Computed values

We ran DFT-HSE06 on an O vacancy near the SiO$_2$/Si$_3$N$_4$ interface (2.6 Å deep in the a-SiO$_2$ layer measured from interface 2, bonded to 2 Si) (remark: one site in one model; a metastable level; not converged with the cell's size; this method missed its lab check) and found that its (+2/+1) charge transition level above the a-Si$_3$N$_4$ VBM is 1.29 eV, its (+2/+1) charge transition level below the CBM of amorphous Si$_3$N$_4$ is 3.15 eV, its (+2/+1) charge transition level above the a-SiO$_2$ VBM is 3.63 eV and its (+2/+1) charge transition level below the CBM of amorphous SiO$_2$ is 3.84 eV. When a 180°-twisted PtS$_2$ bilayer with AbC AcB stacking (under a normal load of 2 GPa, stacking sequence read from the bottom, uppercase = anion) is calculated with HSE06 on r2SCAN+rVV10 geometries (remark: not checked against measurements), the VBM relative to the vacuum level above (at 0.23 of the way from Γ to K) is -6.234 eV, the share of the VBM partial charge density in layer 1 from the bottom is 54 %, the share of the VBM partial charge density in layer 2 from the bottom is 46 %, the conduction-band minimum E$_{CBM}$ at fractional position 0.50 along Γ→M, with the vacuum level above set to zero is -4.470 eV, the share of the CBM partial charge density in layer 1 from the bottom is 41 % and the share of the CBM partial charge density in layer 2 from the bottom is 59 %.